At the PBEsol level, the (311) surface plane of L12 VCo3 (6.3 Å thick layer) (remark: doubtful) shows a near-Fermi-level density of states (DOS, window half-width ≈ 0.2 eV) of 1.121 states/eV per atom, a spin polarization near the Fermi level of -49.20 % and a largest local magnetic moment (spin contribution) of 1.462 Bohr magnetons.
At the r²SCAN+SOC level, Mg2LaZn2 (I4/mmm) shows a near-Fermi-level density of states (DOS, window half-width ≈ 0.2 eV) of 0.778 states/eV per atom.
At the HSE06 level, the (100) surface plane of tetragonal HfTaAu (P4/nmm, no. 129) (10.3 Å thick layer) shows a near-Fermi-level density of states (DOS, window half-width ≈ 0.2 eV) of 0.583 states/eV per atom.
According to r²SCAN+rVV10, the (101) surface plane of tetragonal CrRh2 (I4/mmm, no. 139) (12.9 Å thick layer) has a near-Fermi-level density of states (DOS, window half-width ≈ 0.2 eV) of 1.012 states/eV per atom.
At the PBEsol level, trigonal BaYPd2Ga2 (P-3m1, no. 164) shows a near-Fermi-level density of states (DOS, window half-width ≈ 0.2 eV) of 0.710 states/eV per atom.
At the LDA level, cubic Pd2AgSb (Fm-3m, no. 225) shows a near-Fermi-level density of states (DOS, window half-width ≈ 0.2 eV) of 0.397 states/eV per atom and an average Fermi velocity of 7.399 10⁵ m/s.
At the r²SCAN level, monoclinic Ni7Si3 (C2/m, no. 12) shows a near-Fermi-level density of states (DOS, window half-width ≈ 0.2 eV) of 0.513 states/eV per atom.
According to PBEsol, the (001) surface plane of orthorhombic Ni5Al (Pmmn, no. 59) (9.9 Å thick layer) has a near-Fermi-level density of states (DOS, window half-width ≈ 0.2 eV) of 1.294 states/eV per atom, a spin polarization near the Fermi level of -48.12 % and a largest local magnetic moment (spin contribution) of 0.520 Bohr magnetons.
At the HSE06 level, the (100) surface plane of tetragonal SrCuMnGe2 (I-4m2, no. 119) (6.3 Å thick layer) shows a near-Fermi-level density of states (DOS, window half-width ≈ 0.2 eV) of 0.240 states/eV per atom and a largest local magnetic moment (spin contribution) of 4.094 Bohr magnetons.
At the PBEsol level, the (001) surface of Ru4Ni3 (C2/m) (15.2 Å film) shows a near-Fermi-level density of states (DOS, window half-width ≈ 0.2 eV) of 1.170 states/eV per atom.
At the N12 level, the (10-10) surface of Nb3V3Pt2 (R32) (10.1 Å film) shows a near-Fermi-level density of states (DOS, window half-width ≈ 0.2 eV) of 1.393 states/eV per atom.
At the AM05 level, the (10-10) surface plane of trigonal PtCu4Ga (P-3m1, no. 164) (10.8 Å thick layer) shows a near-Fermi-level density of states (DOS, window half-width ≈ 0.2 eV) of 0.343 states/eV per atom.
According to HISS, tetragonal Ta4FeCo (I422, no. 97) has a near-Fermi-level density of states (DOS, window half-width ≈ 0.2 eV) of 0.592 states/eV per atom.
At the HSE03 level, the (010) surface plane of monoclinic Sc5HfN6 (C2/m, no. 12) (4.7 Å thick layer) shows a near-Fermi-level density of states (DOS, window half-width ≈ 0.2 eV) of 0.188 states/eV per atom.
At the r²SCAN level, the (110) surface plane of tetragonal Hf3TaRh2 (P4/mmm, no. 123) (9.2 Å thick layer) shows a near-Fermi-level density of states (DOS, window half-width ≈ 0.2 eV) of 0.651 states/eV per atom.
According to LDA, the (11-20) surface plane of trigonal TiNb3C2P2 (P3m1, no. 156) (6.5 Å thick layer) has a near-Fermi-level density of states (DOS, window half-width ≈ 0.2 eV) of 0.613 states/eV per atom.